Simulation summary

cesium cadmium thallium chloride (CsCdTlCl6) (P312) by hybrid DFT (HSE06) → lattice constant a 6.857 Å, lattice constant c 7.796 Å, density 3.465 g/cm³, mean distance to the nearest neighbour 2.710 Å, shortest distance between two atoms 2.603 Å
PtNi7Ge5Si3 (Pm), Cu substituting for Ni (site 2 of 7), 1 in 14 by DFT (r2SCAN) → lattice constant a 5.291 Å, lattice constant b 3.460 Å, lattice constant c 11.61 Å, mean distance from the doped site to its 10 nearest neighbours 2.575 Å, change in volume per atom 0.745 %